{"compound": "monoclinic Y4AgSeS2", "space_group": "No. 10", "system": "neutral Se on the S site (Se_S) (site 1 of 2), 32-atom cell, from the pure elements", "method": "MACE-MPA-0 (machine-learned potential)", "ΔE_f [eV]": 0.46}